crystal  case  theory  remark  energy (enthalpy) relative to AbA BcB stacking [meV per unit cell]  interlayer spacing between the facing atomic planes [Å]
a parallel bilayer of H-MoTe2 in AbA AbA stacking  under a vertical pressure of 1 GPa, sites lettered from the bottom, anions in capitals  optB86b-vdW  not checked against measurements; sensitive to the choice of valence shells  138.10  3.999